compound; symmetry; system; method; remark; result
Ti₂Ni; #227; Sc_{Ti} (6-fold site), 1 of 16 replaced; DFT-HSE06; -; density of states within about 0.4 eV of the Fermi level 0.539 states/eV per atom
La₃Te₂S; #164; P_{Te}, 1 of 8 replaced; DFT-r2SCAN; -; density of states within about 0.4 eV of the Fermi level 0.580 states/eV per atom
Ti2Ru3Ir3Al4; Imm2; -; HSEsol; -; density of states within about 0.4 eV of the Fermi level 0.177 states/eV per atom
rhombohedral antimony; #166; -; BEEF-vdW; -; density of states within about 0.4 eV of the Fermi level 0.194 states/eV per atom
Ti₅V₃Al₂N₆; #156; Hf_{Ti} (site 3 of 5), dopant: Hf, 5%; vdW-DF; -; density of states within about 0.4 eV of the Fermi level 0.534 states/eV per atom
Mo₆PtAg; #200; Au_{Pt}, 1 of 4 replaced; DFT-r2SCAN; -; density of states within about 0.4 eV of the Fermi level 0.858 states/eV per atom
Yb₂CN₂O₂; #164; Si_{C}, 1 of 4 replaced; DFT-PBEsol; -; density of states within about 0.4 eV of the Fermi level 3.241 states/eV per atom
La₃Ni₈Au; #8; neutral V_{La} (next to 4 La and 12 Ni), supercell of 36 atoms; DFT-HSE06; -; density of states within about 0.4 eV of the Fermi level 0.472 states/eV per atom
Sc2Mn3Al; R-3m; Mg substituting for Sc, 1 in 8; HSEsol; doubtful: the cell isn't fully relaxed; density of states within about 0.4 eV of the Fermi level 0.499 states/eV per atom
Pt₂GaSi; #11; -; AM05; -; density of states within about 0.4 eV of the Fermi level 0.237 states/eV per atom
Pt₃AuZn₂; #123; neutral Oᵢ, supercell of 24 atoms; r²SCAN+rVV10; -; density of states within about 0.4 eV of the Fermi level 0.338 states/eV per atom
Co₃Ni; #194; W_{Ni}, 1 of 6 replaced; MS0; -; "density of states within about 0.4 eV of the Fermi level 0.729 states/eV per atom; spin polarisation near the Fermi level -45.81 %; net spin moment of the cell 32.17 μB; largest spin moment on one atom 1.881 μB"
Sn₃Ge₇Si₂; #5; -; DFT-r2SCAN; -; density of states within about 0.4 eV of the Fermi level 0.046 states/eV per atom
SrNb₅O₈; #83; -; OFR2; -; density of states within about 0.4 eV of the Fermi level 0.189 states/eV per atom
Sr₂MgAg₄Ga₃; #115; neutral V_{Ga} (4-fold site), supercell of 30 atoms; DFT-HSE06; -; density of states within about 0.4 eV of the Fermi level 0.422 states/eV per atom
AgCuGa4; P4/mmm; Mg substituting for Ag, 1 in 4; DFT-HSE06; -; density of states within about 0.4 eV of the Fermi level 0.261 states/eV per atom
Ag₃Cu; #129; -; TPSS; -; density of states within about 0.4 eV of the Fermi level 0.288 states/eV per atom
Zr₃C₂; #166; neutral V_{Zr} (6-fold site), supercell of 35 atoms; DFT-r2SCAN; -; density of states within about 0.4 eV of the Fermi level 0.567 states/eV per atom
VWBC; #6; -; vdW-DF-cx; -; density of states within about 0.4 eV of the Fermi level 0.508 states/eV per atom
Fe₃PtPd₂Ni₂; #8; neutral V_{Ni}, supercell of 32 atoms; DFT-PBEsol; -; "density of states within about 0.4 eV of the Fermi level 0.896 states/eV per atom; spin polarisation near the Fermi level -52.01 %; net spin moment of the cell 43.15 μB; largest spin moment on one atom 3.056 μB"
PtNb₂Te₆; #12; -; DFT (LDA); -; density of states within about 0.4 eV of the Fermi level 0.335 states/eV per atom
lanthanum aluminum germanide; #194; Zr_{La} (site 1 of 2), 1 of 12 replaced; vdW-DF3-opt2; -; density of states within about 0.4 eV of the Fermi level 0.422 states/eV per atom
ScZr6N8; Fm-3m; neutral N interstitial, 30-atom cell; MS-PBEl; -; density of states within about 0.4 eV of the Fermi level 0.184 states/eV per atom
Ruddlesden–Popper Sr₄Cr₃O₁₀; -; S_{O} (site 4 of 4), dopant: S, 10%; DFT-r2SCAN; not the ground state; "density of states within about 0.4 eV of the Fermi level 0.326 states/eV per atom; spin polarisation near the Fermi level 99.97 %; net spin moment of the cell 6 μB; largest spin moment on one atom 1.933 μB"
Ag₅InSn; #15; Hg_{In}, 1 of 4 replaced; OFR2; -; density of states within about 0.4 eV of the Fermi level 0.266 states/eV per atom
CaCuO₂; #65; -; DFT-r2SCAN; -; density of states within about 0.4 eV of the Fermi level 0.272 states/eV per atom
Zr₂Ni₃CuGa₂; #156; Sn_{Ga} (next to 3 Cu and 3 Ni), 1 of 8 replaced; DFT-r2SCAN; -; density of states within about 0.4 eV of the Fermi level 0.517 states/eV per atom
CuNi3Sn2Sb; Cm; neutral Cu vacancy, 35-atom cell; DFT-PBEsol; -; density of states within about 0.4 eV of the Fermi level 0.483 states/eV per atom
Ba₃PbCu₄Te₈; #107; -; DFT-PBEsol; -; density of states within about 0.4 eV of the Fermi level 0.255 states/eV per atom
Nb₃Si₂; #127; Sn_{Nb} (4-fold site), 1 of 18 replaced; TPSS; -; density of states within about 0.4 eV of the Fermi level 0.534 states/eV per atom
PtNiCu₃; #5; -; DFT-r2SCAN; -; density of states within about 0.4 eV of the Fermi level 0.873 states/eV per atom
ZrNi₃Zn₂; #164; In_{Zn} (next to 8 Ni), dopant: In, 25%; r²SCAN+rVV10; -; density of states within about 0.4 eV of the Fermi level 0.600 states/eV per atom